r2SCAN predicts that MgRhGe [P4/nmm, No. 129] has a ρ of 6.53 g/cm3, an energy above the convex hull of competing phases of 32 meV/atom, a cohesive energy of the solid of 4.25 eV atom⁻¹ and a DOS at E_F of 0.40 per eV per atom.